First-principles data

crystal; space group; case; method; remark; energy of substitution [eV]
perovskite potassium metatantalate; -; Ra on the K site, on 1 of 8 sublattice sites; DFT-PBEsol; doubtful; -1.38
Zr5Ge3O; P-31m; Hf substituting for Zr (8-fold site), 1 in 30; PET-OMat-S (machine-learned potential); -; 0.26
PtTe; R-3m, no. 166; Ge on the Pt site, on 1 of 14 sublattice sites; DFT-HSE06; doubtful: it includes the strain energy of another functional's geometry; 1.41
Hf5Si3; P63/mcm, no. 193; Pb on the Si site, on 1 of 12 sublattice sites; MACE-MPA-0 (machine-learned potential); -; 2.53
SrGa3Al4; P4/mmm, no. 123; Si on the Al site, on 1 of 16 sublattice sites; DFT-r2SCAN; doubtful; 0.73
chalcopyrite silver indium disulfide; I-42d, no. 122; Ga on the In site, on 1 of 10 sublattice sites; DFT-HSE06; doubtful: it includes the strain energy of another functional's geometry; -0.27
In4AlP4As; I-4m2; Zn substituting for Al, 1 in 5; rev-vdW-DF2; doubtful: it includes the strain energy of another functional's geometry; 1.33
1T'-TaTe2; C2/m; La substituting for Ta (site 1 of 2), 1 in 9; DFT-r2SCAN; doubtful: it includes the strain energy of another functional's geometry; -1.18
TiTaMoRh; F-43m, no. 216; Cr on the Mo site, on 1 of 8 sublattice sites; PET-OMat-S (machine-learned potential); -; 0.46
NbRh; Pmma, no. 51; Ti on the Nb site (site 2 of 2), on 1 of 12 sublattice sites; DFT-HSE06; doubtful: the cells may differ in a second way, such as a distortion that only some of them made, so their differences needn't come from the stated change; -1.30
SnGe4Si; P3m1, no. 156; Bi on the Ge site (next to 1 Si and 3 Sn), on 1 of 16 sublattice sites; SCAN; doubtful: it includes the strain energy of another functional's geometry; 1.16
TiAu8; I4/mmm; Cu substituting for Au (next to 11 Au and 1 Ti), 1 in 24; DFT (LDA); doubtful: it includes the strain energy of another functional's geometry; 0.11
Sr2InSn; P21/m, no. 11; Hf on the Sr site (next to 4 In and 3 Sn), on 1 of 16 sublattice sites; r2SCAN+D3(BJ)-ATM; doubtful: it includes the strain energy of another functional's geometry; 2.14
GaSn2Sb; I-42d, no. 122; Cd on the Ga site, on 1 of 8 sublattice sites; SevenNet-l3i5 (machine-learned potential); -; 0.32
HfTi2SnS8; P3m1, no. 156; As on the S site (site 6 of 8), on 1 of 24 sublattice sites; rVV10; doubtful; 2.09
T′-La2CuO4; I4/mmm; Pb substituting for Cu, 1 in 5; DFT-PBEsol; -; -0.17
ordered SnSe0.25Te0.75; Cmmm, no. 65; Br on the Se site, on 1 of 4 sublattice sites; BEEF-vdW; -; -0.04
Fr2PtCl6; Fm-3m, no. 225; Se on the Cl site, on 1 of 24 sublattice sites; DFT-r2SCAN; -; 2.29
La2Au4Ga3Sb; P-4m2, no. 115; Sn on the Sb site, on 1 of 4 sublattice sites; DFT-HSE06; -; -0.16
triclinic bismuth orthotantalate; -; Ru on the Ta site (site 1 of 2), on 1 of 4 sublattice sites; DFT-PBEsol; -; 7.35
ordered ZrW0.5Mo0.5S4; Pmm2, no. 25; Se on the S site (next to 2 Mo and 1 Zr), on 1 of 16 sublattice sites; r2SCAN+D3(BJ); -; 0.32
Au2Zn2Al; P2/c, no. 13; Ge on the Al site, on 1 of 6 sublattice sites; SevenNet-0 (machine-learned potential); doubtful; 0.89
φ-AgIn2; I4/mcm; Ni substituting for Ag, 1 in 8; DFT-PBEsol; -; -0.15
MgHgZnTe3; Cm, no. 8; Bi on the Hg site, on 1 of 6 sublattice sites; DFT-r2SCAN; doubtful: a missing or small moment may come from starting with too little spin, or none; 1.56
TaW3S2Se6; P-6m2, no. 187; As on the Se site (site 1 of 3), on 1 of 18 sublattice sites; PET-OMAD-S (machine-learned potential); doubtful: it includes the strain energy of another functional's geometry; 1.52
hexagonal tantalum diboride; -; P on the B site, on 1 of 16 sublattice sites; MS2; doubtful: it includes the strain energy of another functional's geometry; 3.98
Mo3Rh5; Amm2, no. 38; W on the Mo site (site 3 of 3), on 1 of 12 sublattice sites; DFT-HSE06; -; -0.03
Na2CoSnO4; P2/m, no. 10; Bi on the Sn site, on 1 of 4 sublattice sites; DFT (LDA); doubtful: it includes the strain energy of another functional's geometry; 2.32
IrPd5; P-6m2, no. 187; Pt on the Pd site (site 2 of 3), on 1 of 45 sublattice sites; DFT-HSE06; doubtful: it includes the strain energy of another functional's geometry; -0.07
BaI2O6; C2/c; La substituting for Ba, 1 in 4; MS0; doubtful: it includes the strain energy of another functional's geometry; -0.05
ScTeS; Cmcm, no. 63; Br on the Te site, on 1 of 12 sublattice sites; PET-OMat-S (machine-learned potential); -; -1.23
ordered GeS0.5Se0.25Te0.25; Cc, no. 9; Bi on the Te site, on 1 of 4 sublattice sites; DFT (LDA); doubtful: it includes the strain energy of another functional's geometry; 1.04